a parallel bilayer of WS2 on MoS2 in AbA CaC stacking, sites lettered from the bottom, anions in capitals, strained to a common lattice, in an applied vertical field D/ε0, positive upward, atoms held fixed, steps are vacuum above minus below, without the applied field's own drop
functional: HSE06 on r²SCAN+rVV10 geometries
remark: not checked against measurements
electrostatic potential jump at a displacement field of -2 V/nm: -1946.4 mV
electrostatic potential jump at a displacement field of 0 V/nm: 72.8 mV
electrostatic potential jump at a displacement field of 2 V/nm: 2093.3 mV

van der Waals stack of 3 InSe monolayers in AbbA-BccB-CaaC registry, sites labeled bottom to top, uppercase for anions, external vertical field D/ε0, upward taken as positive, frozen geometry, potential in the vacuum above minus that below, external linear potential removed
functional: rev-vdW-DF2
remark: not checked against measurements
electrostatic potential jump at a displacement field of -2 V/nm: -4495.6 mV
electrostatic potential jump at a displacement field of -1 V/nm: -2254.9 mV
electrostatic potential jump at a displacement field of -0.4 V/nm: -911.0 mV
electrostatic potential jump at a displacement field of 0 V/nm: -15.1 mV
electrostatic potential jump at a displacement field of 0.4 V/nm: 880.8 mV
electrostatic potential jump at a displacement field of 1 V/nm: 2224.6 mV